Simulation summary

## K₂Na₂F₅ (No. 12)
r2SCAN results
electron DOS effective mass: 22 m_e
CB effective density of states at 300 K: 2.6e+21 per cm³
hole DOS effective mass: 26 m_e
hole effective density of states (Nv) at 300 K: 3.4e+21 per cm³
VB1–VB2 splitting in the spin channel of the VBM: 0.00 eV
energy distance to the opposite-spin VBM: 0.03 eV

## Y₂Pt₂Ga (No. 71)
r2SCAN results
intraband plasma frequency: 4.30 eV
root mean square (RMS) electron velocity on the Fermi surface: 5.54 ×10⁵ m/s
electrical resistivity times electron MFP: 16.1 ×10⁻¹⁶ Ω m²
ħω_p,min: 2.50 eV
largest principal plasma frequency: 5.64 eV
ρλ along the most favorable axis: 10.9 ×10⁻¹⁶ Ω m²

## Pt₁₂CuZn₃ (No. 123)
r2SCAN results
ε″ (interband, 0.5 eV): 94
ε″ (interband, 0.75 eV): 56
ε″ (interband, 1 eV): 51
ε″ (interband, 1.25 eV): 40
ε″ (interband, 1.5 eV): 30
ε″ (interband, 2 eV): 22

## Pt₃Ag₅ (No. 12)
r2SCAN results
Fermi-level density of states g(EF) in the presence of SOC: 0.54 per eV per atom